r2SCAN+rVV10 run on Cd2Sn2Sb3P (111) in C2, #5 finished: surface energy = 0.6 J/m2
r²SCAN run on Cu3Si in P63/mmc finished: root-mean-square Fermi velocity = 9.44 10⁵ m/s, plasma frequency along a = 6.83 eV, plasma frequency along b = 6.83 eV, plasma frequency along c = 7.59 eV
HSE06 run on LiSc(CN2)2 in Pbcn, #60 finished: computed least direct gap = 4.21 eV
r²SCAN run on La2Pt4AlSi3 (100) in P-4m2, #115 finished: adsorption energy of whole H2S in r2SCAN = -0.81 eV
r²SCAN run on BiCu3Ni4O12 (211) in Im-3, #204 finished: surface energy = 1.4 J/m2
HSEsol run on Sc7NbMo12O48 in P1, #1 (remark: the magnetic order is undecided) finished: net magnetic moment = 0.0 μB/atom
r²SCAN run on SrNi4Sn2 (100) in I4/mcm, #140, ISPIN = 1 finished: work function = 2.8 eV
r²SCAN run on Tm2AlSi2 in Immm, #71 finished: bulk modulus = 99 GPa
HSE06 run on AgGaTeSe in I2_12_12_1, #24 finished: computed band gap = 1.3 eV
r²SCAN run on La3Pd4Zn4 (114) in Immm, #71 finished: work function = 3.3 eV
r²SCAN run on Zr3Ru4In in Im-3m, #229 finished: density = 9.72 g/cm³, energy above competing phases = -45 meV/atom, cohesive energy = 6.21 eV/atom, states at Fermi level = 0.30 per eV per atom
HSE06 run on Cu2CdSnTeSe3 in Cm finished: computed band gap = 0.6 eV
r2SCAN, harmonic run on Sc2MgGe2 in P4/mbm, #127 finished: lowest optical phonon at Γ (negative if imaginary) by r2SCAN = 132 cm⁻¹, highest phonon at Γ without the LO shift by r2SCAN = 295 cm⁻¹, lowest phonon among the waves that double the cell (negative if imaginary) by r2SCAN = 92 cm⁻¹, most imaginary phonon (negative, or 0 if there is none) by r2SCAN = 0 cm⁻¹, top of the phonon spectrum by r2SCAN = 303 cm⁻¹, mean phonon frequency by r2SCAN = 190 cm⁻¹
r²SCAN run on Sc4GeN3 in P6_3/mmc, #194 finished: formation energy = -1.8 eV/atom
HSE06 run on Sr2Sb2O7 in Imma finished: computed least direct gap = 3.74 eV
r²SCAN run on Rb2ZnSnSe4 in Fddd, #70 finished: formation energy = -1.0 eV/atom
r²SCAN run on Zr3SiC in Cmcm, #63 finished: formation energy = -0.9 eV/atom
r²SCAN run on Ti2MoB6 in P6/mmm finished: bulk modulus = 282 GPa
r2SCAN+rVV10 run on Cu3VTe2Se2 in Cmm2, #35 finished: formation energy = -0.4 eV/atom
r2SCAN+rVV10 run on hafnium carbodiimide (001) in Pbcn, #60 finished: surface energy = 0.7 J/m2
PBE0 run on pyrochlore lanthanum hafnate finished: net magnetic moment = 0.0 μB/atom
RPBE run on Hf2SiC (10-10) in P6_3/mmc, #194 finished: adsorption energy of whole N2 in RPBE = -0.58 eV
r²SCAN run on PbMg3Ga8Sn4N16 (114) in I-4m2, #119 (remark: may be polar) finished: surface energy = 1.4 J/m2
the study of a defect in HSE06 (with r2SCAN's lattice and size correction) run on Cu2MgSiS4 in Pmn2_1, #31, Na interstitial defect finished: defect's donor level by HSE06, below the conduction-band bottom = 0.69 eV, defect's acceptor level by HSE06, above the valence-band top = 2.43 eV, defect's deepest level by HSE06, from the nearer band edge = 0.69 eV